{"compound": "Ba2InZrO6", "space_group": "Fm-3m", "method": "r²SCAN", "absorption of a small sphere in water (400 to 700 nm) [μm²/μm³]": 1.0, "absorption of a small sphere in water (700 to 1350 nm) [μm²/μm³]": 20}
{"compound": "Sc4AsSe2S", "space_group": "P2/m", "method": "r²SCAN", "absorption of a small sphere in water (400 to 700 nm) [μm²/μm³]": 20, "absorption of a small sphere in water (700 to 1350 nm) [μm²/μm³]": 17}
{"compound": "Sr2PdAg2", "space_group": "C2/m", "method": "r²SCAN", "absorption of a small sphere in water (400 to 700 nm) [μm²/μm³]": 31, "absorption of a small sphere in water (700 to 1350 nm) [μm²/μm³]": 8.2}
{"compound": "LaYAuZn", "space_group": "F-43m", "method": "r²SCAN", "absorption of a small sphere in water (400 to 700 nm) [μm²/μm³]": 24, "absorption of a small sphere in water (700 to 1350 nm) [μm²/μm³]": 6.6}